First-principles data

1. tetragonal YCu2Sn2 (P4/nmm): DFT (r2SCAN) E_form -0.37 eV atom⁻¹
2. tetragonal ordered W0.5Mo0.5Cr (P4/mmm): DFT (r2SCAN) E_form 0.16 eV atom⁻¹
3. rhombohedral Ce2Ni3Os (R-3m): DFT (r2SCAN) E_form -0.32 eV atom⁻¹
4. rhombohedral Sr4Ce3NpN8 (R-3m): DFT (r2SCAN) E_form -1.39 eV atom⁻¹
5. C8H6AgNO2 (P21/c): r²SCAN+rVV10 E_form -0.16 eV atom⁻¹
6. V2FePtN (P4/mmm): DFT (r2SCAN) E_form -0.69 eV atom⁻¹
7. tetragonal ZrTiNi (P4/nmm): DFT (r2SCAN) E_form -0.30 eV atom⁻¹
8. orthorhombic Dy3NSe3 (Pnma): DFT (r2SCAN) E_form -2.15 eV atom⁻¹
9. Mg2Pb (Fm-3m): DFT (r2SCAN) E_form -0.17 eV atom⁻¹ [measured: formation enthalpy -52.72 kJ/mol, or -0.1821 eV/atom]
10. monoclinic Na2AcNpO6 (P21/c): DFT (r2SCAN) E_form -2.76 eV atom⁻¹
11. tetragonal ordered ZrIn0.8Al0.2 (P4/mmm): DFT (r2SCAN) E_form -0.44 eV atom⁻¹
12. monoclinic V3O5F3 (Cc): r²SCAN+U E_form -2.58 eV atom⁻¹
13. TlMgBr2Cl (P4/mmm): r²SCAN+rVV10 E_form -1.53 eV atom⁻¹
14. monoclinic RbMnIBr2 (P21/m): r²SCAN+U+rVV10 E_form -1.40 eV atom⁻¹
15. Rb2Cu(H2P2O7)2·2H2O (P-1): r²SCAN+U E_form -1.88 eV atom⁻¹
16. tetragonal CoRhPt (I4mm): DFT (r2SCAN) E_form -0.07 eV atom⁻¹